First-principles data

With HSE, we obtain for KAl5Sb4Te2 (I-4m2) a theoretical bandgap energy of 1.74 eV.
Calculations on O'-form P2O5 with GW (G₀W₀@r²SCAN) yield a theoretical bandgap energy of 9.36 eV. Experimentally, P2O5 (amorphous) has an optical gap of 8.6 eV (UV absorption edge).
With r²SCAN, we obtain for a La4Mg6IrSn6(110) slab (Im-3m) a γ_surf of 1.00 J/m^2.
Calculations on Mn3Al4Cr2O12 (I41/amd) with r²SCAN yield a rigidity modulus of 77 GPa and a tensile modulus of 205 GPa.
With r²SCAN, we obtain for Ti4Ir2O (Fd-3m) (no spin) a volume of 14.0 A^3/atom.
With G0W0 with spin-orbit coupling, we obtain for TlBaBiTeO6 (F-43m) a theoretical bandgap energy of 2.69 eV.
With r²SCAN, we obtain for Cs2NaGdH6 (Fm-3m) a density ρ of 3.73 g cm⁻³ and a cohesive energy of 2.39 eV atom⁻¹.
Calculations on Te-site Sb in LiBa3SiTe4I3 (P63) with r²SCAN yield a room-temperature spectral width of the acceptor emission of 0.34 eV.
Calculations on a neutral Ti vacancy in TiRhSi (Pnma) (Ti-rich) with r²SCAN yield an E_f of 3.34 eV.
With r²SCAN+rVV10, we obtain for PtSbI (P-1) a density ρ of 8.52 g cm⁻³, an E_compound − E_competing phases of 34 meV atom⁻¹ and a cohesive energy of 3.80 eV atom⁻¹.
Calculations on LiNiCuZnSb2 (I212121) with r²SCAN+rVV10 yield a volume of 17.3 A^3/atom.
With HSE, we obtain for AgBi2TaTe2O10 (P-1) a theoretical bandgap energy of 3.07 eV.
Calculations on Y2AlSi (P21/m) with r²SCAN (remark: metallic, and in good metals electrons carry most of the heat) yield a Debye average elastic wave velocity (vm) of 4.08 km/s, a maximum speed of sound in any direction of 6.74 km/s, a lowest elastic wave velocity along any direction of 3.27 km/s, an acoustic impedance Z (polycrystal) of 25.2 MRayl and a Cahill–Watson–Pohl κL,min at T = 300 K of 0.82 W/mK.
Calculations on the (001) surface of Ta2N3 (P-4m2) with r²SCAN yield a γ_surf of 1.65 J/m^2.
Calculations on TiV4Ge3 (I4/mcm) with r²SCAN yield a density ρ of 6.72 g cm⁻³, an E_compound − E_competing phases of 71 meV atom⁻¹, a cohesive energy of 4.81 eV atom⁻¹ and a DOS at the Fermi level of 0.65 per eV per atom.
With r²SCAN+rVV10, we obtain for K2MgSiS4 (I-42m) a theoretical bandgap energy of 4.21 eV.
With PBEsol, at the ground state's structure, we obtain for Y4Si2O7S3 (I41/amd) an estimated energy separation from the Ce³⁺ 5d state to the conduction band minimum of 0.21 eV.
With HSE, we obtain for LiH2AsO4 (C2) a theoretical bandgap energy of 6.07 eV.
Calculations on Ta6AlBi (I4/mmm) with r²SCAN yield a heat of formation of -0.07 eV atom⁻¹.
Calculations on BaMo6O12 (I4/m) with HSE yield a volume of 11.9 A^3/atom.
With r²SCAN+D3, we obtain for OsCl3 (P63/mcm) a heat of formation of -0.56 eV atom⁻¹. In the lab, OsCl3 (phase not stated) shows a formation enthalpy of -45.5 kcal/mol (298 K).
With HSE, we obtain for KBaO(OH) (Cmcm) a theoretical direct band gap of 3.98 eV.
With r²SCAN, we obtain for KLaHf2Te2O12 (P-3) a volume of 15.3 A^3/atom.
Calculations on the (111) surface of Pd2AuPb (P4/mmm) with r²SCAN yield a γ_surf of 0.72 J/m^2.
Calculations on RuIr4Pd2Hg3Ga6 (Pmmm) with r²SCAN yield a net spin moment of 0.00 Bohr magnetons per atom.
With r²SCAN, we obtain for Pb7PdCr8O32 (P1) a volume of 14.8 A^3/atom.
With r²SCAN, we obtain for Lu4Te5 (P-1) a theoretical bandgap energy of 0.00 eV.
Calculations on Ta2IrAl3 (P63/mmc) with r²SCAN yield a volume of 15.2 A^3/atom.
Calculations on Cu3O2(O2) (P-1) with r²SCAN+U+rVV10 yield a net spin moment of 0.00 Bohr magnetons per atom.
Calculations on LiReO4 (P3121) with r²SCAN yield a K0 of 6 GPa.
Calculations on a PbGe53(110) slab (F-43m) with r²SCAN yield a γ_surf of 1.15 J/m^2.
With HSEsol, we obtain for CaCu2O4 (I41/a) a theoretical direct band gap of 2.39 eV, a density ρ of 5.18 g cm⁻³ and an E_compound − E_competing phases of -3 meV atom⁻¹.